DFT results

Q: What does DFT-HSE06 give for cubic CaTiPb<sub>2</sub>O<sub>6</sub> (space group F-43m)?
A: The a-axis lattice constant is 8.078 angstrom, the mass density is 7.538 g cm⁻³ and the average nearest-neighbour interatomic distance is 2.136 angstrom.

Q: What does CAM-B3LYP give for zinc-blende GaN (space group F-43m) (-1.6% [110] uniaxial strain)?
A: The theoretical energy band gap is 6.08 eV.
As measured, unstrained GaN (zincblende, F-43m) has a band gap of 3.3 eV (0 K).

Task: estimate the r2SCAN+D3(BJ) result for tetragonal Ba<sub>3</sub>Al<sub>2</sub>O<sub>6</sub> (space group I4/mmm) (remark: doubtful: it includes the strain energy of another functional's geometry).
Answer: heat of formation -3.12 eV atom⁻¹
In experiments on Ba3Al2O6 (Pa-3), the formation enthalpy is -3522.5 kJ/mol, or -3.3189 eV/atom (298 K).

Task: estimate the r2SCAN-L result for orthorhombic Pd<sub>5</sub>Bi (space group Cmme) (+2.25% [100] uniaxial strain).
Answer: D(E) averaged from about 0.4 eV below to about 0.4 eV above E<sub>F</sub> 0.749 states/eV per atom

Q: What does DFT-r2SCAN give for tetragonal ZrRu<sub>2</sub>Si<sub>3</sub> (space group I4/mmm)?
A: The cell volume per atom is 16.1 Å³/atom.

Task: estimate the DFT-PBEsol result for hexagonal AuSn (space group P6/mmm) (remark: doubtful).
Answer: D(E) averaged from about 0.2 eV below to about 0.2 eV above E<sub>F</sub> 0.488 states/eV per atom

Q: What does DFT (LDA) give for tetragonal BaFe<sub>2</sub>Se<sub>4</sub> (space group I4/m) (remark: not the ground state; doubtful)?
A: The cell volume per atom is 21.2 Å³/atom.

Q: What does PET-OMat-S (machine-learned potential) give for monoclinic RbKCu<sub>4</sub>Cl<sub>4</sub>I<sub>2</sub> (space group Pm) (+1.5% biaxial strain parallel to (100))?
A: The cell volume per atom is 27.8 Å³/atom.